When the gas-phase reaction BMe2(SiH3) → BMe(SiH3) + Me is calculated with a collision-limit estimate on CCSD(T)//PBE0-D3(BJ) (remark: not checked against measurements), the upper bound on log10(k∞/s⁻¹) at 200 °C is -26.9, the upper bound on log10(k∞/s⁻¹) at 300 °C is -19.0 and the upper bound on log10(k∞/s⁻¹) at 400 °C is -13.4.